Simulation summary

| Compound | Space group | Functional | Result |
|---|---|---|---|
| ZrTiO4 | No. 14 | r2SCAN | m_e* (DOS) 1.6 m0; 300 K effective density of conduction-band states N_C 5.1e+19 per cm³; energy separation to the next conduction band 0.13 eV; hole effective mass 2.4 m0; density-of-states mass m_d* for holes 2.5 m0; valence-band effective DOS at room temperature 9.6e+19 per cm³ |
| BaSr2SnSe4 | No. 74 | r²SCAN+rVV10 | m_e* (DOS) 0.65 m0; 300 K effective density of conduction-band states N_C 1.3e+19 per cm³; energy separation to the next conduction band 0.09 eV; hole effective mass 1.2 m0; density-of-states mass m_d* for holes 2.6 m0; valence-band effective DOS at room temperature 1.1e+20 per cm³ |
| Li4AlCr3O8 | P2/m | r²SCAN+U | m_e* (DOS) 13 m0; 300 K effective density of conduction-band states N_C 1.1e+21 per cm³; energy offset of the next same-spin conduction band 0.00 eV; hole effective mass 9.1 m0; density-of-states mass m_d* for holes 11 m0; valence-band effective DOS at room temperature 8.9e+20 per cm³ |
| Sr3HoRhO6 | No. 167 | r2SCAN | m_e* (DOS) 14 m0; 300 K effective density of conduction-band states N_C 1.3e+21 per cm³; energy separation to the next conduction band 0.00 eV; hole effective mass 5.1 m0; density-of-states mass m_d* for holes 10 m0; valence-band effective DOS at room temperature 8.3e+20 per cm³ |
| CsAgZnSe2 | No. 67 | r²SCAN+rVV10 | m_e* (DOS) 0.29 m0; 300 K effective density of conduction-band states N_C 3.9e+18 per cm³; energy separation to the next conduction band 0.36 eV; hole effective mass 1.0 m0; density-of-states mass m_d* for holes 1.6 m0; valence-band effective DOS at room temperature 5e+19 per cm³ |
| FrAsS3 | No. 71 | r²SCAN+rVV10 | m_e* (DOS) 1.6 m0; 300 K effective density of conduction-band states N_C 5.3e+19 per cm³; energy separation to the next conduction band 0.39 eV; hole effective mass 1.7 m0; density-of-states mass m_d* for holes 3.9 m0; valence-band effective DOS at room temperature 2e+20 per cm³ |
| Rb2LiNd(BO3)2 | No. 57 | r2SCAN | m_e* (DOS) 0.51 m0; 300 K effective density of conduction-band states N_C 9.1e+18 per cm³; energy separation to the next conduction band 0.48 eV; hole effective mass 6.9 m0; density-of-states mass m_d* for holes 8.5 m0; valence-band effective DOS at room temperature 6.2e+20 per cm³ |
| Ca3In2Br8 | No. 12 | r²SCAN+rVV10 | m_e* (DOS) 0.69 m0; 300 K effective density of conduction-band states N_C 1.5e+19 per cm³; energy separation to the next conduction band 0.18 eV; hole effective mass 1.9 m0; density-of-states mass m_d* for holes 3.9 m0; valence-band effective DOS at room temperature 2e+20 per cm³ |